[HSE06] C dangling bond (backed by three Si, a C adatom over a second-layer C) with B in place of the C near the interface of SiO2 on the polar faces of 4H-SiC, depth 0.4 Å from interface 1 into amorphous SiO2, 4H-SiC Si face (0001) (remark: one site in one model; shallow levels aren't counted): thermodynamically stable charge state with E_F at the 4H-SiC valence band maximum = 2 e, stable charge q for a Fermi energy at the 4H-SiC conduction-band edge = 0.00 e